Formula & Symmetry & Case & Theory & Remark & Formation energy [eV/atom] & measured \\
\hline
MoIr & P-6m2, hexagonal & - & MACE-MPA-0 (machine-learned potential) & - & -0.2 & - \\
SiGeO$_4$ & P2$_1$, monoclinic & - & SevenNet-0 (machine-learned potential) & - & -2.2 & - \\
Al$_6$PAs$_5$ & Pm, monoclinic & - & DFT (PBEsol) & - & -0.5 & - \\
TiSn2S2Se4 & P3m1 & - & PBE+D3(BJ) & - & -0.7 & - \\
KAuO$_2$ & P2$_1$/c, monoclinic & - & SevenNet-l3i5+D3(BJ) (machine-learned potential) & - & -0.7 & - \\
CsRbPtI6 & F-43m & - & PET-MAD-S 1.6 (machine-learned potential) & - & -1.1 & - \\
TiSiO$_4$ & P2, monoclinic & - & r2SCAN+rVV10 & - & -3.1 & - \\
Nb$_2$W$_3$S$_5$Se$_5$ & Cm, monoclinic & - & PET-MAD-S 1.6 (machine-learned potential) & doubtful: it includes the strain energy of another functional's geometry & -0.9 & - \\
TiCrN$_2$ & P-6, hexagonal & - & DFT (PBEsol) & - & -1.0 & - \\
InGaS2 & R3m & - & PBE+D3(BJ) & - & -0.6 & - \\
CsPbBrCl$_2$ perovskite & P4/mmm, tetragonal & - & DFT (PBEsol) & - & -1.5 & - \\
Tl$_2$O & R-3m, rhombohedral & 2D form, 1 layer thick & PBE+D3(BJ) & doubtful & -0.5 & - \\
TaSnS$_4$ & P2/m, monoclinic & 2D form, 1 layer thick & PET-MAD-S 1.6 (machine-learned potential) & doubtful: it includes the strain energy of another functional's geometry & -0.8 & - \\
rhombohedral LaGaO3 & R-3c & - & PBEsol+D3 & doubtful: it includes the strain energy of another functional's geometry & -2.9 & - \\
ZnGeBr$_6$ & R3, rhombohedral & 2D form, 1 layer thick & PBE+D3(BJ) & - & -0.8 & - \\
Nb$_3$CN$_2$ & P6$_3$22, hexagonal & - & PET-OMAD-S (machine-learned potential) & - & -1.1 & - \\
Ge$_4$HfSn$_2$SiO$_{16}$ & P1, triclinic & - & MACE-MPA-0 (machine-learned potential) & - & -2.1 & - \\
IrRhPt$_2$O$_8$ & Pmmm, orthorhombic & - & MACE-MPA-0 (machine-learned potential) & - & -0.8 & - \\
W$_2$SeTe$_3$ & C2/m, monoclinic & - & DFT (PBEsol) & doubtful: it includes the strain energy of another functional's geometry & -0.1 & - \\
InGa$_2$AlS$_6$ & R3, rhombohedral & - & DFT-LDA & doubtful: it includes the strain energy of another functional's geometry & -0.9 & - \\
TiSi & Cmmm, orthorhombic & - & DFT (PBE) & - & -0.5 & TiSi (Pnma): formation enthalpy -159 kJ/mol \\
Hf$_2$Ta$_3$C$_5$ & Immm, orthorhombic & - & DFT (PBEsol) & - & -0.8 & - \\
BaSrZrTiO$_6$ & F-43m, cubic & - & DFT (r2SCAN) & - & -3.5 & - \\
rhombohedral LiNbO$_3$ & R3c, rhombohedral & - & revTPSS & doubtful: it includes the strain energy of another functional's geometry & -2.4 & formation enthalpy -2.8299 eV/atom (hexagonal, 298 K) \\